Simulation summary

When V2CaB6 in Immm, orthorhombic is calculated with hybrid DFT (HSE06), the mean density of states in a window of roughly ±0.4 eV centred on EF is 0.239 states/eV per atom.
We ran DFT (PBEsol) on the Co_{Zn}^0 defect in ZnCoSc in P31m, trigonal (periodic cell with 27 atoms) and found that its mean density of states in a window of roughly ±0.4 eV centred on EF is 0.803 states/eV per atom, its spin polarization near the Fermi level is -9.28 %, its net spin magnetization integrated over the cell is 1.898 μ_B and its largest single-site spin moment (m_max) is 1.052 μ_B.
We ran DFT (r2SCAN) on Ag8Pt15IrZr8 in I-4m2, tetragonal and found that its mean density of states in a window of roughly ±0.4 eV centred on EF is 0.355 states/eV per atom.
We ran SOGGA on In substituting for Tl in YPdTl in P31m (1 in 9) and found that its mean density of states in a window of roughly ±0.4 eV centred on EF is 0.623 states/eV per atom.
We ran HISS on the Zr_{Mg}^0 defect in Ti2Zr3Mg in P4/mmm, tetragonal (periodic cell with 24 atoms) and found that its mean density of states in a window of roughly ±0.4 eV centred on EF is 0.832 states/eV per atom.
We ran DFT (PBEsol) on Zn4Sr2GeSi3 in P-4m2, tetragonal and found that its mean density of states in a window of roughly ±0.4 eV centred on EF is 0.215 states/eV per atom.
We ran DFT (r2SCAN) on the Eu_{Ba} defect (site 2 of 2) in 6H-FeBaO3 in P63/mmc, hexagonal (1-in-6 replacement) (remark: doubtful: the run may have ended in a false, metastable or unconverged electronic or spin state) and found that its mean density of states in a window of roughly ±0.4 eV centred on EF is 0.428 states/eV per atom, its spin polarization near the Fermi level is -9.92 %, its net spin magnetization integrated over the cell is 26.21 μ_B and its largest single-site spin moment (m_max) is 6.544 μ_B.
When the Ni_{Al} defect (11-fold site) in epsilon-Al8Fe5 (1-in-16 replacement) is calculated with DFT (PBEsol), the mean density of states in a window of roughly ±0.4 eV centred on EF is 0.586 states/eV per atom, the spin polarization near the Fermi level is -37.04 %, the net spin magnetization integrated over the cell is 15.4 μ_B and the largest single-site spin moment (m_max) is 2.068 μ_B.